## Sr6NbO8 (Fm-3m)
r2SCAN meta-GGA results
net magnetic moment μ: 0.00 Bohr magnetons per atom

## CsLa2Te2F3 (R-3m, rhombohedral)
r2SCAN meta-GGA results
bulk modulus B_0: 45 GPa